Relaxed structures from a DFT study of an O vacancy near the interface of orthorhombic HfO2(100) on amorphous SiO2

They can include metastable forms and reference structures, such as a clean host or a free molecule. Learned potentials proposed many of the starting structures, and made any amorphous part.

A periodic cell (Hf100O347Si74, charge +2), relaxed in HSE06:
521
Lattice="11.312 11.2991 0 -11.2096 11.2991 0 0 0 25.829" pbc="T T T"
O -2.684 5.885 -0.002
O -1.627 7.977 0.03
O -0.076 10.222 0.018
O -1.561 19.255 0.04
O 6.778 12.356 0.087
O 2.937 17.302 0.13
O -0.052 21.489 0.12
O 2.837 5.999 0.177
O -6.298 7.623 0.221
O 4.9 7.629 0.23
O -4.525 12.375 0.179
O -1.952 13.17 0.21
O -4.009 8.839 0.276
O 7.22 8.815 0.266
O 9.321 13.178 0.284
O 0.414 18.066 0.3
O 0.304 6.747 0.351
O -8.805 10.901 0.412
O 2.463 10.935 0.404
O -6.367 15.423 0.427
O 4.948 15.45 0.4
Hf -2.2 4.098 0.939
Hf 1.059 4.935 0.938
Hf -8.818 13.126 0.94
Hf 2.458 13.136 0.941
Hf -2.136 15.401 0.927
Hf 1.154 16.26 0.944
Hf -7.69 9.27 1.066
Hf 3.545 9.307 1.124
Hf -0.003 8.578 1.182
Hf 6.804 10.682 1.227
Hf 0.039 19.83 1.243
Hf 4.606 5.854 1.28
Hf -4.451 10.67 1.26
Hf 5.942 14.079 1.318
Hf 4.674 17.161 1.287
Hf -3.063 7.382 1.424
Hf -0.787 11.912 1.405
Hf -5.333 14.081 1.364
Hf -3.024 18.661 1.411
Hf 10.457 11.891 1.452
O -2.496 10.712 1.746
O -0.412 3.691 1.843
O 8.74 10.686 1.764
O -6.998 12.895 1.777
O 4.284 12.907 1.783
O -0.344 14.992 1.827
O -4.712 6.203 1.897
O 1.849 8.426 1.919
O -4.671 17.471 1.876
O 1.923 19.728 1.888
O 2.011 3.4 2.417
O -5.956 10.049 2.386
O 5.331 10.058 2.397
O 0.994 12.391 2.438
O -3.534 14.614 2.406
O 7.709 14.625 2.4
O 2.063 14.689 2.431
O 0.939 1.09 2.457
O -2.405 5.589 2.583
O -7.1 7.867 2.642
O -1.36 7.907 2.563
O -2.36 16.881 2.58
O 3.233 16.864 2.633
O -1.344 19.192 2.584
O 3.241 5.572 2.684
O 4.148 7.898 2.683
O -0.255 10.197 2.659
O -4.753 12.308 2.73
O 6.528 12.315 2.697
O -0.231 21.481 2.712
O 0.757 17.45 2.936
O 0.733 6.103 2.958
O 7.477 8.608 3.013
O -3.777 8.662 2.987
O -8.247 10.684 3.049
O 3.034 10.684 3.019
O -5.91 15.281 3.042
O 5.336 15.315 3.005
O -1.499 1.625 3.118
O -1.44 12.926 3.086
Hf 0.263 2.839 3.604
Hf -4.232 5.099 3.634
Hf 2.408 7.286 3.615
Hf -6.628 11.807 3.592
Hf 4.665 11.814 3.592
Hf 0.312 14.133 3.591
Hf -4.179 16.39 3.639
Hf 2.47 18.601 3.604
Hf -2.006 9.666 3.7
Hf 9.223 9.65 3.728
Hf 3.426 4.056 4.016
Hf -0.99 6.276 4.011
Hf -5.625 8.559 3.955
Hf 5.64 8.556 3.978
Hf -10.004 10.839 3.986
Hf 1.273 10.837 3.966
Hf -3.285 13.106 4.002
Hf 7.969 13.11 4.011
Hf 3.475 15.358 3.996
Hf -0.948 17.576 4.024
O -0.954 4.222 4.522
O -5.453 6.506 4.486
O 5.822 6.499 4.503
O 1.275 8.758 4.516
O -3.173 11.064 4.525
O 8.071 11.065 4.541
O -7.715 13.27 4.465
O 3.548 13.266 4.454
O -0.898 15.526 4.517
O 1.306 20.049 4.515
O 0.51 1.293 5.021
O -1.716 8.082 5.048
O -6.204 10.321 5.008
O 5.06 10.322 5.018
O 0.579 12.583 5.007
O -3.923 14.856 5.043
O 7.33 14.86 5.045
O 2.753 5.809 5.131
O 2.801 17.107 5.101
O -1.673 19.374 5.074
O 1.677 3.544 5.212
O -2.82 5.81 5.2
O -7.332 8.059 5.244
O -0.569 10.341 5.238
O 1.731 14.839 5.211
O -2.771 17.11 5.23
O 3.963 8.05 5.301
O -5.038 12.599 5.309
O 6.208 12.604 5.3
O -0.537 21.639 5.276
O 0.184 6.518 5.727
O -4.33 8.798 5.671
O 6.943 8.804 5.714
O 2.473 11.047 5.721
O -8.803 11.057 5.726
O -2.061 13.33 5.739
O -6.54 15.56 5.721
O 4.711 15.556 5.711
O 0.231 17.816 5.734
O 9.176 13.327 5.759
Hf 0.09 8.602 6.248
Hf -2.186 4.077 6.274
Hf 4.57 6.315 6.274
Hf -4.423 10.851 6.253
Hf 6.829 10.866 6.275
Hf -8.911 13.1 6.264
Hf 2.364 13.093 6.252
Hf -2.129 15.368 6.275
Hf 4.612 17.626 6.258
Hf 0.127 19.904 6.262
Hf 1.371 5.122 6.648
Hf -3.164 7.404 6.571
Hf -7.621 9.65 6.596
Hf 3.651 9.648 6.623
Hf -0.871 11.932 6.58
Hf 10.374 11.94 6.604
Hf -5.366 14.166 6.639
Hf 5.89 14.18 6.647
Hf 1.422 16.414 6.637
Hf -3.111 18.708 6.608
O -4.86 6.224 7.108
O 1.929 8.523 7.144
O -0.353 3.977 7.162
O -2.605 10.803 7.154
O 8.638 10.799 7.195
O -7.089 13.05 7.181
O 4.176 13.043 7.182
O -0.304 15.279 7.167
O -4.816 17.551 7.159
O 1.958 19.85 7.159
O 0.829 1.155 7.58
O -1.385 7.938 7.626
O -5.867 10.217 7.623
O 5.405 10.216 7.644
O 0.893 12.445 7.577
O 3.16 5.661 7.704
O -3.598 14.736 7.687
O 7.661 14.744 7.703
O 3.195 16.958 7.681
O -1.34 19.244 7.657
O -2.508 5.677 7.811
O -7 7.959 7.841
O -0.244 10.179 7.792
O -0.213 21.489 7.829
O 2.009 3.401 7.915
O 4.276 7.975 7.947
O -4.705 12.463 7.933
O 2.047 14.689 7.913
O -2.464 16.976 7.854
O 6.565 12.47 7.952
O -3.75 8.546 8.31
O -1.514 1.759 8.422
O 0.789 6.249 8.353
O 7.521 8.549 8.408
O -8.191 10.802 8.368
O 3.088 10.794 8.387
O -1.45 13.052 8.397
O -5.96 15.277 8.416
O 5.292 15.257 8.414
O 0.829 17.548 8.351
Hf -2.053 9.704 8.84
Hf 0.195 2.894 8.912
Hf -4.335 5.213 8.882
Hf 2.493 7.411 8.879
Hf 9.206 9.734 8.883
Hf -6.482 11.949 8.919
Hf 4.793 11.952 8.932
Hf 0.253 14.18 8.915
Hf -4.293 16.501 8.895
Hf 2.551 18.715 8.864
Hf -10.034 10.787 9.142
Hf 1.23 10.798 9.126
Hf -1.087 6.406 9.16
Hf -5.569 8.676 9.249
Hf -1.006 17.697 9.165
Hf 3.428 4.087 9.339
Hf 5.708 8.677 9.331
Hf -3.285 13.212 9.287
Hf 7.963 13.242 9.333
Hf 3.47 15.342 9.331
O -5.585 6.591 9.673
O 1.245 8.755 9.669
O 1.259 20.033 9.696
O -0.978 4.345 9.81
O 5.766 6.609 9.806
O -0.916 15.641 9.81
O -3.016 11.216 9.913
O 8.266 11.243 9.995
O -7.636 13.312 9.989
O 3.585 13.267 9.977
O 0.659 1.244 10.076
O 0.695 12.532 10.089
O -1.683 8.15 10.21
O -6.108 10.434 10.204
O 5.245 10.457 10.22
O -1.625 19.446 10.245
O 2.785 5.881 10.289
O -0.581 10.352 10.325
O 2.771 17.131 10.251
O -2.872 5.97 10.363
O -3.908 14.99 10.352
O 7.338 15.023 10.386
O -2.804 17.253 10.422
O -0.531 21.658 10.388
O -7.397 8.18 10.517
O 1.618 3.581 10.572
O -5.033 12.739 10.554
O 6.221 12.793 10.601
O 1.66 14.847 10.612
O 3.967 8.227 10.681
O -4.274 8.921 10.921
O 0.015 6.564 10.998
O 4.689 15.616 11.038
O -2.139 2.218 11.144
O 7.074 8.958 11.15
O -8.989 10.842 11.085
O 2.248 10.832 11.109
O -2.067 13.499 11.103
O -6.501 15.684 11.053
O 0.032 17.859 11.05
Hf 0.128 8.651 11.42
Hf 4.508 17.696 11.422
Hf -2.242 4.279 11.463
Hf 4.506 6.455 11.533
Hf -9.033 12.888 11.451
Hf 2.227 12.876 11.48
Hf -2.172 15.527 11.461
Hf 0.178 19.956 11.469
Hf -4.502 10.91 11.589
Hf -1.219 11.722 11.648
Hf 6.732 10.988 11.661
Hf 9.988 11.731 11.697
Hf 1.251 5.29 11.833
Hf -3.044 7.547 11.811
Hf -2.896 18.794 11.777
Hf 1.3 16.58 11.86
Hf -5.331 14.289 11.984
O -4.888 6.352 12.137
Hf 5.943 14.373 12.084
Hf -7.905 9.486 12.225
O 6.465 6.71 12.332
O 1.81 8.236 12.312
O 1.856 19.558 12.337
Hf 3.284 9.543 12.355
O -0.437 4.001 12.49
O -2.788 11.046 12.532
O -0.385 15.313 12.504
O 0.3 1.498 12.601
O 8.435 11.114 12.643
O 0.363 12.81 12.586
O 3.013 5.819 12.835
O 3.057 17.157 12.823
O -2.488 5.805 12.943
O -1.39 8.191 12.858
O -0.274 10.309 12.908
O 3.49 12.247 12.934
O -7.692 12.338 12.854
O -6.076 10.331 12.968
O -2.486 17.07 13.012
O -1.364 19.476 13.012
O -0.259 21.595 12.983
O -6.644 7.731 13.146
O 5.184 10.348 13.065
O -5.091 12.537 13.067
O 6.102 12.585 13.1
O -3.757 15.023 13.069
O 1.92 3.322 13.155
O 7.512 15.109 13.194
O 1.941 14.639 13.262
Si 0.312 2.9 13.376
O 4.565 7.656 13.41
Si 0.343 14.192 13.396
Si -5.162 7.223 13.546
O -3.976 8.265 13.51
O -6.632 14.722 13.525
O 4.564 14.735 13.549
Si -6.402 11.777 13.647
O 0.807 5.838 13.761
Si 4.822 11.807 13.75
O 0.861 17.221 13.775
Si 6.018 7.178 13.862
Si -0.959 9.294 13.991
Si -3.449 5.16 14.103
O -8.497 9.95 14.107
Si -3.45 16.288 14.079
Si -0.843 20.597 14.134
O 2.696 9.846 14.241
Si 3.184 3.555 14.263
Si 2.27 6.136 14.327
Si 2.337 17.515 14.316
Si 3.213 14.877 14.379
O 7.021 8.249 14.548
O -4.777 6.009 14.591
O -4.806 17.061 14.606
O 0.282 8.733 14.839
O -0.269 13.988 14.82
O -0.144 2.727 14.871
O 2.909 4.875 15.14
O -2.104 9.659 15.074
O 0.435 20.282 15.077
Si 1.843 8.921 15.233
O 9.139 9.572 15.175
O 2.958 16.267 15.159
O 2.584 18.845 15.199
Si 2.058 20.389 15.217
O 2.47 7.419 15.262
O -6.476 11.887 15.288
O -8.395 13.627 15.281
O -2.544 5.001 15.426
O 4.769 11.963 15.369
O 2.883 13.698 15.446
O -2.606 15.968 15.412
Si 8.071 8.511 15.791
O 0.378 11.637 15.976
Si -7.185 13.05 16.135
O -2.273 18.47 16.125
Si -0.046 1.887 16.237
O -10.299 11.882 16.169
Si -0.253 13.101 16.164
Si 4.117 13.128 16.317
O -1.829 7.407 16.377
O 5.092 14.43 16.449
O -6.305 14.337 16.484
Si -2.13 8.993 16.565
O 9.741 12.793 16.594
O -1.808 12.903 16.555
Si -2.069 16.933 16.611
Si -1.874 5.826 16.655
O 1.732 9.55 16.743
O -8.907 9.833 16.697
O -0.457 5.118 17.003
O 7.223 9.015 17.087
O 7.562 14.319 17.094
O -0.605 16.405 17.064
Si 0.496 10.508 17.156
O -3.564 9.18 17.348
Si -9.323 11.261 17.285
O 0.508 14.018 17.251
O 0.643 2.811 17.358
O -0.918 9.716 17.378
O -3.899 14.238 17.373
O -7.898 12.39 17.584
Si 6.12 14.821 17.625
Si 8.761 13.456 17.713
Si -5.363 14.729 17.737
O 3.713 12.688 17.825
Si -2.601 13.427 17.851
O -2.632 5.578 18.041
O 6.165 16.387 18.04
O -2.883 16.744 17.969
Si -0.256 3.939 18.101
Si -0.269 15.165 18.083
O -5.386 16.276 18.192
O 0.764 11.372 18.502
O -1.593 3.14 18.576
O 8.04 12.305 18.567
Si 6.823 8.855 18.676
O -3.126 12.169 18.688
O -1.608 14.422 18.659
Si -4.203 8.891 18.835
O -9.904 11.452 18.753
Si -3.948 5.776 18.913
O -5.979 13.744 18.863
O 5.662 13.992 18.934
Si -4.116 17.035 18.926
O 7.074 7.322 19.077
O 5.271 9.037 19.145
O -4.037 7.342 19.165
O -5.797 9.093 19.19
Si -7.31 12.974 19.252
Si 4.34 13.126 19.274
O 0.636 15.623 19.307
O 0.531 4.403 19.387
O 7.732 9.886 19.538
O 10.074 11.113 19.515
O 1.358 18.13 19.631
O 1.221 6.937 19.715
Si 8.491 11.3 19.736
O 0.657 20.599 19.834
O -3.374 9.826 19.86
Si 0.388 22.163 19.89
O 0.473 9.388 20.03
Si 0.304 10.976 19.998
Si -2.786 11.315 20.01
O -6.927 11.642 20.012
O 4.793 11.812 20.073
O -8.191 13.899 20.233
O -3.792 5.062 20.339
O -1.222 11.332 20.276
O 3.392 13.931 20.325
Si 1.211 16.685 20.344
Si 1.107 5.48 20.393
O -8.166 8.651 20.385
O -3.923 16.384 20.378
O 2.984 8.76 20.493
Si 1.599 19.479 20.48
Si 1.449 8.273 20.598
Si -6.564 8.748 20.6
Si 4.591 8.768 20.609
O 2.598 5.081 20.833
O 2.681 16.324 20.865
O 1.16 11.728 21.115
O -6.235 15.415 21.092
O 8.217 12 21.166
O -3.459 12.056 21.245
O 5.165 15.595 21.161
Si 3.426 3.812 21.321
O -6.014 7.419 21.335
O 5.103 7.404 21.323
O -10.605 11.594 21.274
Si 3.647 15.161 21.381
Si -6.742 11.429 21.641
Si -4.78 15.839 21.631
Si 6.68 15.848 21.612
O 0.25 16.815 21.642
O 0.171 5.533 21.705
O -6.254 9.911 21.699
O 5.063 9.888 21.675
Si 4.797 11.468 21.659
O 7.389 14.466 22.049
O 1.026 19.274 21.984
O 0.936 7.993 22.109
O -4.049 14.515 22.165
O -8.179 11.655 22.267
O -5.72 12.461 22.341
Si 7.443 12.875 22.282
O 3.413 11.802 22.366
O 5.948 12.294 22.42
Si -4.163 12.927 22.361
Si 1.829 11.965 22.547
Si -9.731 11.868 22.591
O -4.726 5.683 22.776
O -4.924 16.954 22.788
Si 0.494 17.949 22.78
O 3.194 3.569 22.902
Si 0.38 6.658 22.85
Si -5.738 6.953 22.869
Si 5.365 6.986 22.87
O 3.452 14.955 22.983
O 1.48 13.43 23.137
O 1.224 2.054 23.167
O 3.989 6.717 23.642
O 1.328 10.877 23.649
O 4.189 17.945 23.626
O -0.986 6.765 23.685
O -5.031 8.146 23.734
O 6.141 8.137 23.732
O -10.102 10.781 23.726
O -3.353 12.651 23.736
O 8.219 12.698 23.701
O -0.849 18.068 23.661
O 1.696 17.589 23.775
O 1.542 6.267 23.877
Si 2.389 2.783 24.079
Si 2.595 14.153 24.107
Si 2.916 18.25 24.618
Si 2.759 6.975 24.687
O -7.976 12.998 24.899
O 3.396 13.055 24.956
O 2.769 19.774 25.126
O 2.596 8.492 25.204
Si -5.365 8.647 25.217
Si 5.846 8.641 25.226
Si 1.177 11.061 25.229
Si -3.358 13.202 25.23
Si 7.98 13.198 25.199
Si -1.056 17.728 25.249
Si -1.151 6.427 25.272
Si -10.128 11.019 25.299
O 1.823 3.55 25.446
O -0.653 4.776 25.496
O 1.937 14.879 25.463
O -0.566 16.086 25.501
O -6.04 10.074 25.59
O 5.187 10.071 25.606
O -3.812 14.707 25.606
O 7.484 14.693 25.569
O 0.653 12.527 25.74
O 0.573 1.194 25.783
O -2.607 17.174 25.799
